Simulation summary

compound; symmetry; method; result
Al7 Ni3; Im-3m, no. 229; GGA-PBE; formation energy from the elements -0.46 eV atom⁻¹
C3 Ir1 Mn1 N3; P2_1/m, no. 11; a learned potential, which relaxed it where DFT didn't; "volume after relaxation with a machine-learning potential only 13.88 Å^3/atom; formation energy from geometry optimization with a machine learning interatomic potential alone 0.111 eV atom⁻¹; energy above hull (E_hull) from relaxation with only a machine learning interatomic potential 239 meV per atom"
Ac2 Al1 O6 Ti1; I4/mmm, no. 139; HSE; net spin moment 0.00 μ_B/atom
KTl2InF6; P21/c; r²SCAN; net spin moment 0.00 μ_B/atom
Ca1 Na2 O5 Sc2; Cm, no. 8; HSE; average volume per atom 11.9 Å^3/atom
pyroxene SrCoGe2O6; -; r²SCAN+U; average volume per atom 12.6 Å^3/atom
Ba2 Bi1 Co1 O6; C2/m, no. 12; r²SCAN; formation energy from the elements -1.95 eV atom⁻¹
Bi1 F6 Sc1; Fm-3m, no. 225; GGA-PBE; net spin moment 0.00 μ_B/atom